DFT results

With DFT (LDA), we obtain for ZrTi6Sn2Si2 in R3m (remark: doubtful: it includes the strain energy of another functional's geometry) an energy of mixing ΔE_mix (reference states: ZrTi6Sn4 and ZrTi6Si4, both in space group R-3m) of 46.70 meV per atom.